DFT results

formula & case & functional & remark & Hf 4f7/2 binding energy (referenced to the vacuum level of the adsorbate-free surface, calibrated to one measured line) [eV] \\
\hline
hydroxylated m-HfO₂(001) slab with 7.6 bridge-bonded OH per nm² of surface & surface Hf atom (bonded to 6 O; 1.5 Å below the adsorbate-free surface's top heavy atom) beside reacted Zr(NMe2)4 (turned into C8H26N4Zr (with H2 from the slab, on O)), coverage 0.95 per nm² & r2SCAN ΔSCF on r2SCAN+rVV10 geometries & its lab check passed, but had no case like this; its calibration, in a metal, may not carry over; other products may be lower; less sure for a transition metal in a compound & 21.06 \\